AgZr4 (space group I4/mmm, tetragonal), (101) face, thickness t = 9.4 Å / DFT-r2SCAN (remark: doubtful: it includes the strain energy of another functional's geometry) / E_surf: 1.80 J m-2
AgAl3CuSc (space group P6_3/mmc, hexagonal) / DFT-PBEsol / electronic density of states near the Fermi level (within about 0.4 eV): 0.316 states/eV per atom